Calculated properties

Crystal; Case; Method; Remark; Shortest Ti–Si bond length [Å]; Largest bond length d(Ti–Si) [Å]; Length of the Ti-Cl bond to the adsorbed species [Å]
bare (001) surface of C54-TiSi2; "surface Ti atom (bonded to 7 Si, and to Cl of the adsorbate; 0.1 Å above the adsorbate-free surface's top heavy atom) beside reacted HCl (split into Cl (on Ti) and H (on Si and Ti)), θ = 0.64 nm⁻²"; r²SCAN+rVV10; "the thin slab distorts; the surface is metastable, as it has a lower form; includes a rearrangement of the slab; other products may be lower"; 2.58; 2.83; 2.56